Computed values

With r2SCAN+rVV10, we obtain for SnCdAg2Te2Se2 [Fmm2] a nearest neighbours (Sn–Se) of 2.59 Å, a nearest neighbours (Ag–Se) of 2.62 Å, a nearest neighbours (Cd–Se) of 2.69 Å and a nearest neighbours (Sn–Te) of 2.76 Å.